Calculated properties

## Sn2SeO5 (P-421c)
DFT-r2SCAN results
mean electron mass: 1.47 electron masses